Calculated properties

transition-state theory on optB88-vdW//r2SCAN+rVV10 run on amorphous SiO2 surface bearing 4.1 OH groups per nm², reaction O-H* + RuO4 → O-RuO3(OH)* at a full inhibitor layer of acetic acid (bound by AcOH + OH* → C2H3O2* + H2O; 3.4 per nm²), cell footprint 1.45 nm², gas pressure set to 10 Pa (remark: not checked against measurements; one patch of a glass that a learned potential made; the slab has a lower form; with estimated vibrations) finished: log10 of the rate constant of the reaction from the adsorbed state in s⁻¹ (250 °C) = -4.9
transition-state theory on optB88-vdW//r2SCAN+rVV10 run on β-Si3N4(0001) with surface group densities of 6.0 nm⁻² (OH) and 6.0 nm⁻² (NH), reaction N-H* + butanal → N-(butanal·H)*, cell footprint 1.50 nm², gas pressure set to 10 Pa (remark: r2SCAN+rVV10 missed its lab check on sticking probabilities; a lower path may exist; the slab has a lower form; with estimated vibrations) finished: log10 of the rate constant of the reaction from the adsorbed state in s⁻¹ (250 °C) = -11.7